Simulation summary

crystal; case; method; remark; result
a-HfO2 with an OH site density of 6.7 sites/nm²; reaction O-H* + Hf(NO3)4 → O-Hf(NO3)3* + HNO3, in-plane cell area 1.19 nm²; rev-vdW-DF2//r2SCAN+rVV10; "not checked against measurements; one patch of a glass that a learned potential made"; "ΔE_rxn (separated reactants → adsorbed products) -1.31 eV; reaction energy to the fully separated products, referenced to the separated reactants -1.08 eV; desorption energy of the gaseous by-product 0.23 eV"
amorphous mixed oxide of indium, gallium and zinc in the atomic proportions 1:3:6; "O atom (neighbours Ga at 1.88 Å (which has 4 O), Zn at 2.03 Å (3 O), Zn at 2.06 Å (4 O), Zn at 2.34 Å (5 O); 2.49 Å from the defect) at an O vacancy holding one H (charge +1; as H on metal; the missing O was bonded to 1 Ga and 3 Zn; nearest metals Zn at 1.7 Å, Zn at 1.9 Å, Zn at 2.2 Å, Ga at 2.9 Å and Zn at 2.9 Å)"; DFT-r2SCAN; "not checked against measurements; a learned potential made the glass; without the cell's charged background, about 0.2 eV higher per unit of positive charge; with the core hole its sign may differ"; "O 1s XPS binding energy shift (initial-state approximation) referenced to the mean of all O sites in the defect-free film 0.64 eV; initial-state O 1s core-level binding energy shift relative to the same atom in the defect-free structure 0.62 eV"
BO/Mo(111); -; rev-vdW-DF2; -; "shortest B–Mo bond length between adsorbate and surface 2.28 Å; shortest O–Mo bond length between adsorbate and surface 2.38 Å; r(B–O) within the adsorbate 1.39 Å"
third transition state in the aqueous cleavage of the Si-N bond of Si(NH2)3-NHBH2 (a cluster model of SiBN) by HF with H3O⁺; "3 further explicit waters, etchant at 1 mol/L, its parts already together, associative path; at this point: 2 H transfers"; ωB97M-V/SMD//B3LYP-D4; -; "WBI(Si–N_leaving) 0.74; net atomic charge of the silicon centre from intrinsic atomic orbitals 1.77 e; net atomic charge of the leaving N from IAO population analysis -0.94 e"